Task: estimate the PBEsol+DMFT result for Ta₂CrWN₂ [P4mm].
Answer: highest long-lived on-site d-electron moment in the paramagnetic (PM) phase 0.074 Bohr magnetons, max. instantaneous d moment 1.773 Bohr magnetons and ratio of the quasiparticle effective mass to the band mass 1.076

Task: estimate the PBEsol+DMFT result for ruthenium replacing zinc (Ru_Zn) in stannite Cu₂ZnSiTe₄ (1 out of 5).
Answer: highest long-lived on-site d-electron moment in the paramagnetic (PM) phase 1.416 Bohr magnetons and max. instantaneous d moment 1.891 Bohr magnetons

Q: What does PBEsol+DMFT give for Co2FeGe [Pm-3m]?
A: The highest long-lived on-site d-electron moment in the paramagnetic (PM) phase is 2.656 Bohr magnetons and the max. instantaneous d moment is 2.842 Bohr magnetons.

Q: What does PBEsol+DMFT give for a neutral manganese-on-zinc antisite (Mn_Zn) in MnFe₂ZnN [P4/mmm] (30-atom supercell)?
A: The highest long-lived on-site d-electron moment in the paramagnetic (PM) phase is 3.884 Bohr magnetons and the max. instantaneous d moment is 3.980 Bohr magnetons.

Task: estimate the PBEsol+DMFT result for the (110) facet of CrRh₂Te₄ [C2/m] (slab thickness = 3.8 Å).
Answer: highest long-lived on-site d-electron moment in the paramagnetic (PM) phase 3.906 Bohr magnetons and max. instantaneous d moment 4.044 Bohr magnetons

Q: What does PBEsol+DMFT give for the (110) facet of HfTi₂V₂N₅ [I4/mmm] (slab thickness = 4.2 Å)?
A: The highest long-lived on-site d-electron moment in the paramagnetic (PM) phase is 0.831 Bohr magnetons, the max. instantaneous d moment is 1.920 Bohr magnetons and the ratio of the quasiparticle effective mass to the band mass is 1.961.

Q: What does PBEsol+DMFT give for PdCuAsO [P4/nmm]?
A: The highest long-lived on-site d-electron moment in the paramagnetic (PM) phase is 0.389 Bohr magnetons, the max. instantaneous d moment is 0.861 Bohr magnetons and the ratio of the quasiparticle effective mass to the band mass is 1.759.

Q: What does PBEsol+DMFT give for As substituting for Si in Co3Al3Si [R-3m] (1 in 4)?
A: The highest long-lived on-site d-electron moment in the paramagnetic (PM) phase is 0.235 Bohr magnetons and the max. instantaneous d moment is 1.316 Bohr magnetons.